Calculated properties

[r²SCAN-D4//ωB97X-D3(BJ)] gas-phase dissociative electron attachment e⁻ + Cu(acac)(PMe3) → Cu(acac)⁻ + PMe3, acac: acetylacetonato (remark: not checked against measurements): thermochemical reaction threshold ΔE(0 K) = 1.59 eV
[PBEsol ΔSCF on r²SCAN+rVV10 geometries] clean Mo(110), W atom (bonded to O and 4 Cl, and to 4 Mo of the surface) of intact adsorbed WOCl4, areal coverage of 0.89 per square nanometer (remark: not checked against measurements; partly dissociated, with a bond stretched by over 18%; at best metastable, as a reacted form is lower; less sure for a transition metal in a compound): ΔBE(W 4f7/2) vs. W bonded to O and 4 Cl in WOCl4(g) (adsorbate-free surface work function added) = -5.88 eV
[HSE06 + one-dimensional multiphonon theory] zinc-blende Si0.5Ge0.5, Ga_{Si}–V_{Ge} complex, ordered-alloy cell, N↑ − N↓ equivalent to 1 μB with defect charge 0 and 2 μB with defect charge -1 (remark: the same atoms are lower as another defect; the spin is unsure; the carrier changes its orbital on the way; from an extrapolated curve; other routes probably dominate; such values missed their lab check badly, and real capture can be far faster): direct multiphonon-emission cross section for conduction-band electron capture at room temperature, q = 0 = 2.9e-20 cm², direct multiphonon-emission cross section for conduction-band electron capture at 150 K, q = 0 = 3.6e-23 cm², direct multiphonon-emission cross section for conduction-band electron capture at 450 K, q = 0 = 5.7e-19 cm², electron capture coefficient C_n at room temperature by direct multiphonon capture, initial charge state 0 = 5.9e-13 cm³/s, E_σ for electron capture near 300 K, initial charge state q = 0 = 0.22 eV
[HISS] alpha-alumina [R-3c, No. 167], Cu_{Al}, net magnetization 1 μB (q = -1), 0 μB (q = -2) (remark: such values missed their lab check): vertical PL energy, conduction band electron captured by the defect at q = -1 = 2.16 eV, vertical optical ionization energy, electron to the conduction band, initial charge state -2 = 5.44 eV, vertical PL energy, valence band hole captured by the defect at q = -2 = 4.01 eV, vertical hole photoionization energy of the defect in charge state -1 = 7.29 eV
[r²SCAN on HSE06 geometries] cubic diamond (carbon), Nb_{C}, charge 0, spin 1/2, about D2d symmetry, nucleus: C with 4 C at 1.49 to 1.56 Å, 2.6 Å from the atom with the most spin, mean of 8 alike (remark: in a test radical the isotropic part was over 25% off the all-electron value): ¹³C isotropic hyperfine parameter a_iso = 40.0 MHz, dipolar ¹³C hyperfine coupling constant T (A∥ = a_iso + 2T) = 1.88 MHz
[PBEsol] interfacial Ta at coincident Cu(001)/TiN(001), solute coverage 1 atom per 0.83 nm², 13:9 coincidence cell, 33.7° rotation, TiN strained 1.5% and 1.5% (remark: not checked against measurements; an idealized interface, with no sites tried inside the TiN): ΔE_seg for the most stable segregation site, bulk Cu substitutional reference (negative = attractive) = -1.39 eV
[HSE06] HfZrO4 [Pc], Sc on Hf's site next to Sr on Hf's site, an ordered alloy, in its lowest form at each charge (remark: not checked against measurements): relaxation volume at charge -1, Fermi level at the top of the valence band = 14.0 Å3, relaxation volume in charge state -1 with the Fermi level at the conduction band minimum = 12.3 Å3, formation energy shift per percent of tensile biaxial (001) strain, q = -1, at E_F = E_V = -179 meV/%, strain coefficient of the formation energy for uniaxial stress along [100], tension positive, charge state q = -1, E_F = VBM = -64 meV/%
[r2SCAN] InGaZnO4 quenched into the amorphous state at 3 K ps⁻¹, O atom (bonded to 1 In, 2 Ga and 1 Zn; 2.96 Å from the defect) at interstitial H (charge -1; as H on metal; nearest metals Zn at 1.6 Å, Ga at 1.7 Å, Zn at 3.0 Å, Ga at 3.2 Å and In at 3.3 Å) (remark: such values missed their lab check; a learned potential made the glass; usually not the lowest form at this charge): ¹⁷O quadrupolar coupling constant C_Q = 2.67 MHz, asymmetry η_Q of the quadrupole coupling tensor = 0.20
[HSE06-D3(BJ)//r²SCAN+rVV10] clean InN(0001)-2×2 with In adatoms, neutral Zn atom on In's site, 1.30 nm² cell (remark: r2SCAN+rVV10 missed its lab check; includes a rearrangement of the surface; the polar slab has an unscreened field; the reference's carrier lies at the surface, so it depends on that one's depth): energy change on moving the solute from the fifth atomic layer to a top-layer site that carries an adatom (negative if favourable) = -0.96 eV
[r2SCAN] amorphous In-Ga-Zn oxide (In:Ga:Zn = 3:1:2), Ga atom (bonded to 4 O; 3.38 Å from the defect) at an O vacancy with one H 2.8 Å away (charge -1; as H on metal; the missing O was bonded to 2 In, 1 Ga and 1 Zn; the metals nearest to the vacant site are In at 1.5 Å, In at 2.1 Å, Zn at 2.2 Å, Ga at 2.2 Å and Ga at 3.4 Å) (remark: not checked against measurements; a learned potential made the glass; metals trap two of the electrons, and in HSE06 such forms are almost never as stable as charge +1; without the cell's charged background, about 0.2 eV higher per unit of positive charge; with the core hole its sign may differ): initial-state chemical shift of the Ga 1s binding energy from its mean in the defect-free film = 0.44 eV, ΔE_B(Ga 1s, initial state) with respect to the same site in the defect-free cell = 0.10 eV
[PBEsol at r²SCAN's lattice] alpha-gallium nitride, Sc_{Ga}–Si_{Ga} complex, charge +1, C1 symmetry, local vibrational mode: the 3rd highest of 7, mainly a stretch of N-Si (remark: may lie within the host's longitudinal optical band): mode frequency (harmonic) = 751 1/cm
[r²SCAN ΔSCF on r²SCAN+rVV10 geometries] beta-Si3N4 (0001) (clean surface), surface Si atom (bonded to 3 N, and to O of the adsorbate; 0.3 Å below the adsorbate-free surface's top heavy atom; Si-N 1.61 to 1.81 Å, Si-adsorbate O 1.78 Å) beside intact adsorbed CO2, areal coverage of 0.67 per square nanometer (remark: its lab check passed, but had no case like this; the surface is metastable, as it has a lower form): Si 2p3/2 core ionization energy (relative to the vacuum level of the surface with no adsorbate, calibrated using one experimental peak) = 107.32 eV, Si 2p3/2 core-level shift with respect to the substrate line = 0.51 eV, Si 2p3/2 CLS in the initial-state approximation, relative to the substrate peak = 0.39 eV, final-state component of the Si 2p3/2 CLS (referenced to the substrate line) = 0.12 eV
[DD-PBE0 on HSE06 geometries] zinc-blende gallium phosphide [F-43m, No. 216], Au_{Ga}, charge +1, spin 3/2, about Td symmetry, nucleus: P with 4 Ga at 2.36 Å, 9.74 Å from the atom with the most spin, mean of 12 alike (remark: the ground state is unsure; the isotropic part lacks core polarization): A_iso(³¹P) = 2.79 MHz, anisotropic part of the ³¹P hyperfine tensor, (A∥ − a_iso)/2 = 1.14 MHz
[PBE0-D3(BJ)/SMD//B3LYP-D4] cleavage of the Si–C bond in Si(OH)3-CH3, a molecular model of low-k organosilicate glass, by aqueous HF, 4 additional explicit water molecules, 1 M etchant, associative mechanism (remark: this method missed its lab check): Gibbs free energy of the reactant complex relative to the separated reactants at 25 °C = 17.4 kJ mol⁻¹, Gibbs free energy of the first transition state (Si-F bond formation and 2 H transfers) relative to the separated reactants at 25 °C = 70.2 kJ mol⁻¹, ΔG(INT) vs. separated reactants (adduct, 25 °C) = 34.1 kJ mol⁻¹, G_rel of TS2 (Si–C scission + 4 H transfers, 25 °C, zero at isolated reactants) = 167.0 kJ mol⁻¹, ΔG(separated reactants → product complex) at 25 °C = -82.8 kJ mol⁻¹
[LDA] anatase TiO2 with 1 La for Ti and 1 Sb for Ti in 16 formula units, lowest arrangement found, stress-free, space group Pm, the ideal anatase cell's axes a ≤ b, single domain at 0 K and fixed strain (remark: the same calculation in r2SCAN+rVV10 missed its lab check; a very soft mode makes the permittivity uncertain along one axis; functionals give different space groups; the cell is polar, so this may be a frozen ferroelectric's response): smallest principal value of the zero-frequency dielectric tensor = 21.4, intermediate principal static dielectric constant = 35.7, largest eigenvalue of the static dielectric tensor = 157
[r2SCAN] amorphous multicomponent oxide with In, Ga and Zn cations in a mole ratio of 3:2:1, O atom (bonded to 3 In and 1 Zn at 2.09 to 2.19 Å), defect-free, melt-quenched sample 4 (remark: such values missed their lab check; a learned potential made the glass): ¹⁷O quadrupolar coupling constant C_Q = -2.60 MHz, asymmetry η_Q of the quadrupole coupling tensor = 0.83
[r²SCAN on r²SCAN+rVV10 geometries] SiO2 (amorphous, 4.1 surface OH per nm²), surface O atom (bonded to Si, and to Si of the adsorbate; 0.3 Å below the adsorbate-free surface's top heavy atom; one of 2 alike) beside the adsorbed product of the step O-H* + O-SiI3* → (O)2SiI2* + HI (earlier: SiI4 binds at O-H and loses I as HI), areal coverage of 0.69 per square nanometer (remark: one small patch, and a learned potential made the glass; the surface is metastable, as it has a lower form; the product may have lower forms): ground-state partial charge on O from Bader analysis = -1.61 e, Q_Bader of O (final state, incl. core-hole charge) = -0.92 e, difference between the highest and lowest initial-state O 1s shifts of like atoms = 0.25 eV
[r²SCAN molecular dynamics] rearranged form of bare β-Ga2O3(010), then modified (O replaced by 2 Cl: 0.7 per nm²), recoil ejection of Cl from the surface, one trajectory with 5.854 eV imparted along the outward normal to the topmost atom, Cl, held to the surface by 2 Cl-Ga bonds, 1.37 nm² surface cell at 0 K: increase in potential energy at t = 9.45 fs = 0.71 eV, increase in potential energy at t = 20.18 fs = 1.79 eV, increase in potential energy at t = 32.43 fs = 2.69 eV, increase in potential energy at t = 44.01 fs = 3.23 eV, increase in potential energy at t = 59.67 fs = 3.66 eV, increase in potential energy at t = 77.21 fs = 3.97 eV
[r²SCAN on r²SCAN+rVV10 geometries] pristine C54 TiSi2(001), intact adsorbed Mo(CO)6, areal coverage of 0.64 per square nanometer (remark: the thin slab distorts; the surface is metastable, as it has a lower form; at best metastable, as a reacted form is lower): WF after adsorption = 4.48 eV
[TASK] S at the O site near the interface of a-Al2O3 on ML MoS2, d = 3.6 Å from interface 1 into a-Al2O3, local coordination 3 × Al (remark: one site in one model; a metastable level in HSE06; not converged with the cell's size; the same calculation in HSE06 missed its lab check): thermodynamic charge transition level ε(+1/0) relative to the valence band maximum of monolayer MoS2 = 0.19 eV
[HSE06 on r²SCAN geometries] non-crystalline In-Ga oxide of metal composition In:Ga = 2:1, In atom (bonded to 7 O at 2.13 to 2.43 Å), defect-free, melt-quenched sample 3 (remark: such values missed their lab check, which had only other elements; a learned potential made the glass): quadrupole coupling constant C_Q of ¹¹⁵In = -159 MHz
[rev-vdW-DF2] SiH2I adsorbed on the silicon-terminated (112) face of tetragonal WSi2 already covered with 5.6 iodine atoms per square nanometer, 1.24 nm² surface supercell (remark: this method missed its lab check on clean surfaces; the surface itself rearranges; the layer rearranges into a higher form than its reference, and a lower one may exist; an adsorbed state may be short-lived; the layer has a lower arrangement that the search missed; may include a further rebuilding of the surface): formation energy taking SiH4(g), HI(g) and H2(g) as reference states = -0.69 eV, shift in adsorption energy vs. the clean surface (positive if weaker) = 1.05 eV
[r²SCAN+rVV10] perovskite SrZrO3 with 1 Ce for Zr in 8 formula units, stress-free, space group P-1, pseudocubic axes a ≤ b ≤ c (remark: not checked against measurements): a = 4.119 Å, b lattice parameter = 4.126 Å, lattice parameter c = 4.128 Å, formula-unit volume = 70.14 Å3, mean octahedron–anion–octahedron bond angle = 154.1 °, maximum absolute deviation of the lattice angles α, β, γ from 90° = 0.6 °
[HSE06] polar orthorhombic (Pca21) HfO2 with Sc on 9.38% of the cation sites and V on 9.38% of the cation sites, zero stress, one Hf26Sc3V3O64 special quasirandom structure (SQS) (remark: not checked against measurements; uncertain, as one strain is very soft): bulk modulus K (VRH) = 176 GPa, G_H = 78 GPa
[HSE06 + one-dimensional multiphonon theory] baddeleyite (zirconia), Se_{O}, oxygen site having 3 zirconium neighbours, mean distance 2.09 Å, excess of spin-up over spin-down worth 1 μB at charge +1 and 0 μB at charge 0 (remark: it has rearranged away from the named sites; one charge is never the lowest (negative U); the host also self-traps holes; from an extrapolated curve; such values missed their lab check badly, and real capture can be far faster): direct multiphonon hole capture cross-section at room temperature, charge state 0 = 8.6e-20 cm², direct multiphonon hole capture cross-section at 150 K, charge state 0 = 4.1e-20 cm², direct multiphonon hole capture cross-section at 450 K, charge state 0 = 2.2e-19 cm², direct multiphonon hole capture coefficient at room temperature for the defect in charge state 0 = 5.5e-13 cm³/s, E_a of the hole-capture cross-section σ_p(T) around 300 K (initial charge state q = 0) = 0.05 eV
[rev-vdW-DF2] solid Pb(C15H27Si)2 (C15H27Si has SMILES Cc1c(C)c([Si](C)(C)C(C)(C)C)[c-](C)c1C), molecular solid with P21/c symmetry, 2-formula-unit primitive cell, idealized ordered version of a disordered crystal: average Pb-C bond distance = 2.767 Å, minimum intermolecular C–H distance = 2.65 Å, min. intermol. H-H dist. = 2.25 Å, min. intermol. C-C dist. = 3.63 Å
[r²SCAN+rVV10] Sr_Pb substitutional defect at the 180° DW on (110) in tetragonal PbTiO3, coherently strained on SrTiO3, defect in the 0 charge state at (0, 0, 0) of the non-polar reference cell, areal defect density on the wall 1/91 Å⁻² (remark: not checked against measurements): energy barrier for the domain wall to step through the defect in the easier direction = 0.293 eV, activation energy for the domain wall to step through the defect (harder direction) = 0.295 eV, maximum cumulative energy rise as the domain wall passes the defect, easier direction = 0.435 eV, overall activation energy for the domain wall to cross the defect, harder direction = 0.435 eV, pristine-wall migration barrier for the same area of wall = 0.339 eV
[PBEsol] monoclinic (P21/c) Hf0.5Zr0.5O2 with Eu on 12.5% of the cation sites and compensating vacancies on 3.12% of the O sites, stress-free, one quasi-random Hf14Zr14Eu4O62 cell (remark: not checked against measurements): energy above the polar orthorhombic phase (Pca2_1) = -25.3 meV per formula unit
[PBE0-D3(BJ) on r²SCAN+rVV10 geometries] amorphous silicon oxycarbide with 9% C and no H (modelled as Si42C10O64), reaction Si-C + H2S → Si-SH + H-C of one molecule with one Si-C bond, at one 1.89 Å bond picked as typical, with the attacked Si bonded to 2 O and 2 C, and the leaving C to 4 Si at angles of 82°, 112° and 120° to the bond (remark: not checked against measurements; the glass is a bond-switching model): relative energy ΔE of the reactant complex (free gas + empty glass = 0) = -0.45 eV
[HSE06] zinc-blende gallium arsenide, Si_{As}–V_{Ga} complex, charge -1, spin 1/2, about Cs symmetry, nucleus: Si with 3 Ga at 2.40 Å, part of the defect, 4.15 Å from the atom with the most spin (remark: this charge is never the stable one; the isotropic part lacks core polarization): Si-29 contact hyperfine constant = -1.56 MHz, ²⁹Si dipolar hyperfine coupling T (A∥ = a_iso + 2T) = 0.77 MHz
[r²SCAN+rVV10] cation-anion co-doped m-HfO2 (P21/c), Y on 3.12% of cation sites, H on 1.56% of anion sites, zero stress, one Hf31YO63H special quasirandom structure (SQS): ρ = 9.999 g/cm^3, effective polar-mode frequency = 350 1/cm
[r2SCAN] Hf0.75Zr0.25O2:Sc (Pca2₁, 6.25% cation-site substitution, 1.56% of O sites vacant for charge balance), zero stress, one Hf23Zr7Sc2O63 SQS supercell, best unconstrained minimum-energy path found for switching 32 f.u. (remark: not checked against measurements): energy barrier for polarization reversal = 54.6 meV per formula unit